Calculated properties

With r2SCAN meta-GGA, we obtain for a dilute Mo solute in L12 ScAl3 in Pm-3m (remark: it replaces Sc) a heat of solution at saturation of 0.98 eV and a change of volume of -10.4 Å³ per solute atom. With r2SCAN meta-GGA, we obtain for a dilute Ni solute in SrPtIn in Pnma (remark: it replaces Pt) a heat of solution at saturation of 0.43 eV and a change of volume of -3.4 Å³ per solute atom. With r2SCAN meta-GGA, we obtain for a dilute Ta solute in Ti2Ge3Si in Pmma (remark: it replaces Ti) a heat of solution at saturation of 0.61 eV and a change of volume of 1.4 Å³ per solute atom. With r2SCAN meta-GGA, we obtain for Cu as a dilute alloying solute in La₅Ir₂ in C2/c (remark: it replaces Ir) a heat of solution at saturation of 0.03 eV and a change of volume of 1.3 Å³ per solute atom.